Crystal	Space group	System	Method	Remark	ω at 50% κ<sub>ph</sub> accumulation (100 nm grains) [cm^-1]	ω at 90% κ<sub>ph</sub> accumulation (100 nm grains) [cm^-1]
Ba4SnSb4	P42/nmc	at 300 K	r2SCAN+rVV10	-	34	75
AgTmTe₂	P4̄2₁m, #113	at 300 kelvin	r2SCAN+rVV10	-	32	89
rocksalt strontium monoselenide	-	temperature: 300 K	r2SCAN+rVV10	-	90	137
Pr2Mn2O3Se2	I4/mmm	at 300 K	r2SCAN meta-GGA	-	161	415
HfMnMgSe<sub>4</sub>	Imma, no. 74	temperature: 300 K	r2SCAN meta-GGA	-	36	130
magnesium manganese(III) oxide	Imma, no. 74	temperature: 300 K	r2SCAN+U	-	113	304
BaMgO2	Cmcm	at 600 K	r2SCAN meta-GGA	-	113	419
VSe<sub>5</sub>	Cmcm, no. 63	temperature: 600 K	r2SCAN+rVV10	-	58	122
alpha-lanthanum disulphide	P2<sub>1</sub>/c, no. 14	temperature: 300 K	r2SCAN meta-GGA	-	70	147
Ca<sub>3</sub>Sr<sub>2</sub>As<sub>4</sub>	P2<sub>1</sub>/c, no. 14	temperature: 600 K	r2SCAN+rVV10	-	46	129
high-temperature monoclinic chromic iodide	-	temperature: 300 K	r2SCAN+U+rVV10	-	38	88
Ti<sub>2</sub>ZnLa<sub>2</sub>O<sub>8</sub>	P-4m2, no. 115	temperature: 600 K	r2SCAN meta-GGA	-	88	378
YCa<sub>2</sub>SbO<sub>6</sub>	Pc, no. 7	temperature: 300 K	r2SCAN meta-GGA	-	88	393
scandium(III) bromide	R-3, no. 148	temperature: 600 K	r2SCAN+rVV10	-	39	114
ZnSb2O6	P42/mnm	at 600 K	r2SCAN meta-GGA	-	100	237
GaMn<sub>2</sub>ZnO<sub>6</sub>	P1, no. 1	temperature: 600 K	r2SCAN+U	-	84	242
MgP2	Cmce	at 300 K	r2SCAN meta-GGA	-	82	203
FeN	F-43m	at 300 K	r2SCAN meta-GGA	These force constants put the top of the spectrum at 581 cm⁻¹, where frozen waves give 616, so the fit is doubtful	141	214
ZrGeSe₃S	Cmc2₁, #36	at 600 kelvin	r2SCAN+rVV10	-	57	118
NaIO2F2	Cmcm	at 300 K	r2SCAN meta-GGA	-	52	273
AuAlSe2	Ibam	at 300 K	r2SCAN+rVV10	-	58	291
PtAgBa<sub>2</sub>O<sub>6</sub>	I4/m, no. 87	temperature: 300 K	r2SCAN meta-GGA	-	52	346
Cr<sub>2</sub>Ni<sub>3</sub>O<sub>8</sub>	C222<sub>1</sub>, no. 20	temperature: 300 K	r2SCAN+U	-	87	169
Sc3AlO6	Cmc21	at 300 K	r2SCAN meta-GGA	-	104	315
PdAgF<sub>6</sub>	P-1, no. 2	temperature: 300 K	r2SCAN meta-GGA	-	55	189
NaFe(SeO4)2	C2/m	at 300 K	r2SCAN+U	-	68	253
nickelous sulfate	P2<sub>1</sub>/m, no. 11	temperature: 300 K	r2SCAN+U+rVV10	-	82	203
lithium tellurate	P4<sub>1</sub>22, no. 91	temperature: 600 K	r2SCAN meta-GGA	-	58	195
BaMnP<sub>2</sub>O<sub>8</sub>	P-3, no. 147	temperature: 300 K	r2SCAN+U	-	113	407
CrZnKF<sub>6</sub>	P-31c, no. 163	temperature: 300 K	r2SCAN+U	-	59	191
Cd4Be3Si3O12S	P-43n	at 300 K	r2SCAN meta-GGA	-	57	297
Cu<sub>3</sub>Ba<sub>2</sub>O<sub>5</sub>	Cmmm, no. 65	temperature: 600 K	r2SCAN meta-GGA	-	80	259